Q: What does DFT (r2SCAN) give for a neutral Si interstitial in Sc2SiS (space group Cmcm) (32-atom cell)?
A: The largest shift of a host atom is 0.979 Å.

Q: What does r2SCAN+D3(BJ) give for a neutral O interstitial in In4Ga4Se7Te (space group Pm) (32-atom cell)?
A: The largest shift of a host atom is 0.616 Å.

Task: estimate the DFT (r2SCAN) result for the neutral Al self-interstitial (Al_i) in Al2 Hf1 Sc9 (space group #123) (24-atom simulation cell).
Answer: largest shift of a host atom 0.913 Å

Q: What does DFT (r2SCAN) give for the neutral Ga self-interstitial (Ga_i) in As5 Ga5 In2 Sb2 (space group #8) (42-atom simulation cell) (remark: doubtful: the result may have an error that comes from the set-up or the analysis)?
A: The largest shift of a host atom is 2.542 Å.

Q: What does r2SCAN+rVV10 give for neutral H in an interstitial position (H_i) in palladium monotelluride (space group #166) (28-atom simulation cell)?
A: The largest shift of a host atom is 0.822 Å.

Q: What does DFT (r2SCAN) give for a neutral B interstitial in Sc3InHf2N6 (space group Pm) (24-atom cell)?
A: The largest shift of a host atom is 0.757 Å.

Q: What does DFT (r2SCAN) give for neutral O in an interstitial position (O_i) in Cu1 K4 Rb1 Sb2 (space group #166) (32-atom simulation cell)?
A: The largest shift of a host atom is 0.406 Å.

Q: What does DFT (r2SCAN) give for the neutral S self-interstitial (S_i) in Ba3 O1 S2 (space group #164) (24-atom simulation cell)?
A: The largest shift of a host atom is 1.605 Å.